DFT results

When dissociative electron capture by AsN yielding As⁻ + N in the gas phase (parent molecule: arsenic mononitride) is calculated with CCSD(T)//ωB97X-D3(BJ) (remark: not checked against measurements), the thermochemical threshold energy at 0 K is 4.04 eV.
We ran PBE0-D3(BJ)//ωB97X-D3(BJ) on the gas-phase dissociative ionization e⁻ + HfCl3(OCH2CF3) → HfCl3⁺ + OCH2CF3 + 2 e⁻ (remark: not checked against measurements) and found that its thermochemical threshold energy at 0 K is 12.95 eV.
When the Mg(OH)⁺ + I + 2e⁻ channel in electron ionization of gaseous MgI(OH) is calculated with PBE0-D3(BJ)//ωB97X-D3(BJ) (remark: not checked against measurements), the thermochemical threshold energy at 0 K is 10.93 eV.
When the reaction CoI₂(g) + e⁻ → CoI(g) + I⁻(g) is calculated with PBE0-D3(BJ)//ωB97X-D3(BJ) (remark: not checked against measurements), the thermochemical threshold energy at 0 K is 0.03 eV.
When the gas-phase dissociative electron attachment e⁻ + AsOBr → AsO⁻ + Br is calculated with B2GP-PLYP-D3(BJ)//ωB97X-D3(BJ) (remark: not checked against measurements), the thermochemical threshold energy at 0 K is 1.58 eV.
When the gas-phase dissociative electron attachment e⁻ + ZnEt(OSiH3) → ZnEt + SiH3O⁻ is calculated with B2GP-PLYP-D3(BJ)//ωB97X-D3(BJ) (remark: not checked against measurements), the thermochemical threshold energy at 0 K is 1.48 eV.
We ran r2SCAN-D4//ωB97X-D3(BJ) on the formation of the ZnF⁺/F⁻ ion pair in electron collisions with free ZnF₂ molecules (remark: not checked against measurements) and found that its thermochemical threshold energy at 0 K is 11.45 eV.
We ran B2GP-PLYP-D3(BJ)//ωB97X-D3(BJ) on the F-loss channel forming CHClI⁻ in DEA to gaseous CHFClI (remark: not checked against measurements) and found that its thermochemical threshold energy at 0 K is 2.86 eV.
When the gas-phase dissociative ionization e⁻ + Ti(MeCp)F3 → Ti(MeCp)F2 + F⁺ + 2 e⁻ is calculated with PBE0-D3(BJ)//ωB97X-D3(BJ) (remark: not checked against measurements), the thermochemical threshold energy at 0 K is 22.65 eV.
When the dipolar dissociation (DD) channel e⁻ + SiCl₃(OAc) → [OAc]⁻ + [SiCl₃]⁺ + e⁻ (gas phase) is calculated with r2SCAN-D4//ωB97X-D3(BJ) (remark: not checked against measurements), the thermochemical threshold energy at 0 K is 9.58 eV.
We ran PBE0-D3(BJ)//ωB97X-D3(BJ) on the gas-phase dissociative electron attachment e⁻ + ZnMe(SMe) → Zn(SMe) + CH3⁻ (remark: not checked against measurements) and found that its thermochemical threshold energy at 0 K is 3.06 eV.
We ran r2SCAN-D4//ωB97X-D3(BJ) on the gas-phase ion-pair formation e⁻ + InMe2(SMe) → InMe2⁺ + SMe⁻ + e⁻ (remark: not checked against measurements) and found that its thermochemical threshold energy at 0 K is 7.20 eV.